Simulation summary

compound; symmetry; case; method; remark; result
Sc3Te2S2; P-1, No. 2; Br(S) defect, 1 out of 10; PET-MAD-S 1.6 (machine-learned potential); -; substitutional energy 1.33 eV
BaSrAgSb; F-43m; Bi substituting for Sb, 1 in 8; hybrid DFT (HSE06); -; "theoretical widest DOS gap near the Fermi level EF 0.490 eV; theoretical occupied-unoccupied gap 0.490 eV"
palladium selenide Pd2Se3; R-3c, No. 167; -; PET-OMat-S (machine-learned potential); -; atomic volume 20.7 A^3/atom
intermetallic Ir4Cu; I4/m, No. 87; (101)-oriented surface, slab thickness = 12.8 Å; hybrid DFT (HSE06); -; theoretical band gap 0.00 eV
β-manganese(II) tetraborate; -; Sn(B) defect (site 1 of 2), 1 out of 16; EV93; -; "total spin moment per cell 19 Bohr magnetons; highest spin magnetic moment among all atomic sites 4.536 Bohr magnetons"
zirconium tungsten cobalt silicide ZrWCoSi2; I-4m2, No. 119; Mo(W) defect, 1 out of 5; MACE-MPA-0 (machine-learned potential); -; substitutional energy -0.59 eV
LiVF4; Cmmm; (100) surface, 9.6 Å film; DFT (PBEsol); -; surface energy σ 1.71 J/m²
intermetallic Sc3Ir2CoSn3; P-62m, No. 189; neutral Sn(Ir) defect, vs. pure elements, 27 atoms/cell; PET-OMat-S (machine-learned potential); -; E_form 1.28 eV
Cd4ZnSTe4; Imm2, No. 44; -; DFT (PBEsol); -; "S-wave velocity of the polycrystalline material 1.680 km/s; Debye temperature from elastic constants 179.1 K"
AlGaGe2O7; Cc, No. 9; -; TPSS; doubtful: it includes the strain energy of another functional's geometry; formation energy per atom -1.98 eV atom⁻¹
In2Ga3AsSb4; Imm2, No. 44; (100)-oriented surface, slab thickness = 6.6 Å; DFT (r2SCAN); -; surface energy σ 0.53 J/m²
SnSi4C5; Cm; Al substituting for Si (site 1 of 4), 1 in 12; DFT (r2SCAN); -; substitutional energy 1.26 eV
cesium palladium selenide Cs2PdSe2; Pbam, No. 55; -; hybrid DFT (HSE06); -; atomic volume 33.0 A^3/atom
barium lanthanum oxide Ba5LaO6; C2/m, No. 12; neutral V(O) defect (site 2 of 2), periodic cell with 36 atoms; BEEF-vdW; -; density of states within about 0.4 eV of the Fermi energy 0.289 states/eV per atom
intermetallic Mg2Sn5; P4/mbm, No. 127; (100)-oriented surface, slab thickness = 10.4 Å; hybrid DFT (HSE06); doubtful; density of states within about 0.2 eV of the Fermi energy 0.394 states/eV per atom
hcp titanium; -; -; SOGGA; -; density of states within about 0.4 eV of the Fermi energy 1.298 states/eV per atom
Hf5CN4; I4/mmm, No. 139; (110)-oriented surface, slab thickness = 9.0 Å; N12; -; workfunction 2.02 eV
scandium titanium oxide Sc2TiO5; Cmcm, No. 63; (010)-oriented surface, slab thickness = 10.2 Å; hybrid DFT (HSE06); -; theoretical band gap 4.93 eV
intermetallic MoCr; -; (110) surface slab, about 10 Å thick, with iron in place of the outermost chromium; DFT (r2SCAN); -; "density of states within about 0.2 eV of the Fermi energy 0.855 states/eV per atom; spin polarisation of the electronic states near the Fermi level 13.91 %"
Ta4Nb2C3; P31m; neutral N interstitial, 27-atom cell; DFT (r2SCAN); -; largest displacement magnitude among host-lattice atoms 0.155 angstrom
intermetallic Co2Ga2Sn; P-3m1, No. 164; Si(Ga) defect, x_Si = 25%; DFT-LDA; -; density of states within about 0.4 eV of the Fermi energy 0.560 states/eV per atom
WTi3C4; I4/mmm; (100) surface, 10.7 Å film; HSE12s; -; density of states within about 0.2 eV of the Fermi energy 0.220 states/eV per atom
magnesium indium selenide MgIn5Se8; I-4m2, No. 119; neutral Se(i) defect, vs. pure elements, 28 atoms/cell; DFT (r2SCAN); -; E_form 1.08 eV
Ca4Al5NiO13; P-42c; middle pair; r²SCAN+rVV10; doubtful: the cell, or its vacuum, may be too small for this result; pair interaction energy (negative = attractive) 0.019 eV